Simulation summary

At the optB86b-vdW level, an ultrathin sheet of ZrHf2S2Se4 (uniaxial strain εyy = +2.25%, y in-plane and ⊥ shortest lattice vector) shows an ionization potential of 5.94 eV. According to HSE06@PBE, an ultrathin sheet of CdCaCl4 has an ionization potential of 9.02 eV.